DFT results

According to r2SCAN, Cu<sub>2</sub>HgSnS<sub>4</sub> [Pmn2<sub>1</sub>, #31] has a mean Bader basin volume (Cu) of 14.1 Å³, a mean Bader basin volume (Hg) of 24.2 Å³, a mean Bader basin volume (Sn) of 19.0 Å³ and a mean Bader basin volume (S) of 24.8 Å³.